First-principles data

## LaSnF7 in Pmmn, orthorhombic
r2SCAN+rVV10 results
G-modulus: 20 GPa
Young's modulus E: 53 GPa

## TbPd2CuIn2 in P-3m1
PBE results
G-modulus: 26 GPa
Young's modulus E: 72 GPa

## Hf5Ni8Ir2Pt5 in P4/mmm
r2SCAN results
G-modulus: 111 GPa
Young's modulus E: 286 GPa

## PaPbSb in P4/nmm, tetragonal
r2SCAN+rVV10 results
G-modulus: 47 GPa
Young's modulus E: 118 GPa

## Ir2SbAsTe2 in Pc, monoclinic
r2SCAN results
G-modulus: 92.5 GPa
Young's modulus E: 227 GPa

## ReMn5H3 in P31m, trigonal
PBE results
G-modulus: 165 GPa
Young's modulus E: 389 GPa

## zircon-type TmCrO4
PBE results
G-modulus: 50 GPa
Young's modulus E: 133 GPa

## TaMn2 Laves phase
r2SCAN results
G-modulus: 115 GPa
Young's modulus E: 260 GPa

## NaCuSb in P63/mmc, hexagonal
r2SCAN results
G-modulus: 15 GPa
Young's modulus E: 40 GPa

## Tl2PbCdTe4 in I-42m, tetragonal
r2SCAN+rVV10 results
G-modulus: 14 GPa
Young's modulus E: 36 GPa

## TbPt2Ge in Pnma, orthorhombic
PBE results
G-modulus: 46.8 GPa
Young's modulus E: 126 GPa

## ReMnAl2 in P4mm, tetragonal
r2SCAN results
G-modulus: 111 GPa
Young's modulus E: 268 GPa

## monoclinic lithium metaborate
r2SCAN results
G-modulus: 36.7 GPa
Young's modulus E: 92 GPa

## YSc2B6 in P6/mmm
r2SCAN results
G-modulus: 186.3 GPa
Young's modulus E: 418 GPa

## AlSbO3 in R3m
r2SCAN+rVV10 results
G-modulus: 58 GPa
Young's modulus E: 150 GPa

## Ag2Pb3Se4 in R-3m, rhombohedral
r2SCAN+rVV10 results
G-modulus: 23 GPa
Young's modulus E: 62 GPa

## CaMgAg in Pnma
PBE results
G-modulus: 17 GPa
Young's modulus E: 44 GPa

## LiZnSbO4 in Imma, orthorhombic
r2SCAN+rVV10 results
G-modulus: 58 GPa
Young's modulus E: 153 GPa

## TiSiP2N6 in C2/c, monoclinic
r2SCAN results
G-modulus: 160.8 GPa
Young's modulus E: 395 GPa

## Sr3Pd4Pt2Zn6 in I4/mmm, tetragonal
r2SCAN+rVV10 results
G-modulus: 28 GPa
Young's modulus E: 77 GPa

## HoAu3 in C2/m
r2SCAN results
G-modulus: 30 GPa
Young's modulus E: 82 GPa

## LaPtSb in F-43m
r2SCAN+rVV10 results
G-modulus: 30.2 GPa
Young's modulus E: 82 GPa

## zinc cyanamide in R-3m, rhombohedral
r2SCAN results
G-modulus: 34 GPa
Young's modulus E: 94 GPa

## Ca3Pb in Pm-3m, cubic
r2SCAN results
G-modulus: 28.8 GPa
Young's modulus E: 65 GPa